First-principles data

ωB97M-V//r²SCAN+rVV10 run on hydroxylated m-HfO2(-111) with terminal and bridging OH coverages of 2.3 and 2.3 nm⁻², respectively, etch step *Hf + *OH + HCl(g) + H2O(g) → *Hf-Cl + H2O(g) + H2O(g) (HCl turning OH into H2O, with H2O as the proton's relay), A = 1.31 nm² per surface cell (remark: not checked against measurements) finished: joint adsorption energy of both molecules prior to reaction, with negative values for bound states = -1.47 eV, energy of the separated products relative to the separated reactants = -0.19 eV, ΔE_rxn (separated reactants → separated products, most favourable site found) = -0.50 eV, energy change from the separated reactants to the products as adsorbed, desorption not included = -2.78 eV
ωB97M-V//r²SCAN+rVV10 with a CCSD(T) cluster correction run on α-cristobalite SiO2(101) with 4.9 single silanols per nm², etch step (*CH2)(*O)2SiF + HF(g) + H2O(g) → (*O)2SiF2 + *CH3 + H2O(g) (HF breaking the Si-C back bond, with H2O as the proton's relay; CH2 in place of one of the site's O neighbours), 1.63 nm² cell (remark: not checked against measurements) finished: joint adsorption energy of both molecules prior to reaction, with negative values for bound states = -1.15 eV, energy of the separated products relative to the separated reactants = -0.52 eV, energy change from the separated reactants to the products as adsorbed, desorption not included = -1.05 eV, energy of the desorbed gaseous product relative to its adsorbed state = 0.53 eV
HSE06-D3(BJ)//r²SCAN+rVV10 with a ωB97M-V cluster correction run on slab of Si(110) whose top-layer atoms are each capped with one H, etch step (*Si)(*SiH)SiF2 + HF(g) + NH3(g) → (*Si)SiF3 + *SiH2 + NH3(g) (HF breaking the Si-Si chain bond, with NH3 as the proton's relay; once the site has reacted with 1 HF), 1.25 nm² slab model (remark: not checked against measurements) finished: simultaneous adsorption energy of both reactant molecules (below zero when bound) = -0.88 eV, E_rxn (non-interacting products minus non-interacting reactants) = -0.99 eV, energy of reaction from infinitely separated reactants to surface-bound products prior to desorption = -1.21 eV, energy required to desorb the volatile reaction product = 0.22 eV
RPBE//r²SCAN+rVV10 run on H-terminated Ge(100)-(2×1) (one H per dimer atom), etch step (*Ge)2(*GeH)GeH + HF(g) + HF(g) → (*Ge)2(*GeH)GeF + HF(g) + H2(g) (HF replacing H, with a second HF as the proton's relay), 1.28 nm² slab model (remark: not checked against measurements) finished: simultaneous adsorption energy of both reactant molecules (below zero when bound) = -0.07 eV, E_rxn (non-interacting products minus non-interacting reactants) = -0.33 eV, energy of reaction from infinitely separated reactants to surface-bound products prior to desorption = -0.51 eV, combined desorption energy of the two volatile products = 0.18 eV